{"compound": "Ir6La12Sn", "space_group": "Im-3", "method": "r²SCAN", "magnitude of the Ir quadrupole coupling constant [MHz]": 587, "highest Ir NQR frequency [MHz]": 307}
{"compound": "HfMn6Si6", "space_group": "P6/mmm", "method": "r2SCAN+SOC", "magneto-crystalline anisotropy energy density K_MCA [MJ/m³]": 0.046, "anisotropy energy E_ani [meV per magnetic atom]": 0.0080}
{"compound": "O6PtRa2Sc", "space_group": "Fm-3m", "method": "HSE06", "calculated bandgap [eV]": 0.38}
{"compound": "Al3CrMn4", "space_group": "P4/mmm", "method": "r2SCAN+SOC", "μ_orb of Cr (spins ∥ c) [μ_B]": -0.014, "Cr orbital magnetic moment (spin quantization axis along a) [μ_B]": -0.014}
{"compound": "α-SeSn", "system": "Mn(Sn) defect, optimal growth conditions for forming the defect", "method": "r2SCAN+rVV10 with HSE06 band edges", "formation energy at the VBM for charge state 0 [eV]": 0.97}
{"compound": "LaPSi", "space_group": "Cmcm", "method": "r²SCAN", "fraction of daylight transmitted by a 10-nm-thick film [%]": 46}
{"compound": "AlInS4Sr", "space_group": "Cmcm", "method": "r2SCAN+rVV10 and r2SCAN", "hole-polaron mass m_pol [m_0]": 5.1}
{"compound": "BaO3Zr", "space_group": "I4/mcm", "system": "Ba(i) defect, optimal growth conditions for forming the defect", "method": "r2SCAN with HSE06 band edges", "defect formation energy E^f for a mid-gap Fermi level [eV]": 4.10}